Q: What does r²SCAN give for a neutral N interstitial in Hf2N2S [Immm] (25-atom cell)?
A: The net spin moment of the cell is 1 μB and the largest spin moment on one atom is 0.322 μB.